Simulation summary

- hydroxylated α-cristobalite SiO2(101) (single silanols, 4.9 OH/nm²), band of the torsion of OH bonded to Ge (mixed with the torsion of OH bonded to Si; the lower in wavenumber of 2 such; one mode per cell) at the reacting site after the step Ge-O-H* + Hf(NMe2)4 → Ge-O-Hf(NMe2)3* + HNMe2 (earlier: GeCl4 binds at O-H and loses Cl as HCl, then H2O replaces the grafted group's Cl with OH, releasing HCl (three times)), in-plane cell area of 1.6 nm²: rev-vdW-DF2 (remark: not checked against measurements; the product may have lower forms; less sure, as it couples to atoms that were held) IIR per cell (E ⊥ surface) 11 km/mol